* LiTmSiO₄ (Pnma): r²SCAN rms displacement at 298 K (Li, a) 0.151 Å, rms displacement at 298 K (Li, b) 0.158 Å, rms displacement at 298 K (Li, c) 0.166 Å, rms displacement at 298 K (Tm, a) 0.068 Å, rms displacement at 298 K (Tm, b) 0.064 Å, rms displacement at 298 K (Tm, c) 0.070 Å